DFT results

HfO2 [P42/nmc], -0.5% uniaxial strain along [001]
functional: PBE
static ε$_r$: 183.8
experimental value: unstrained HfO2 (phase not stated): static permittivity 24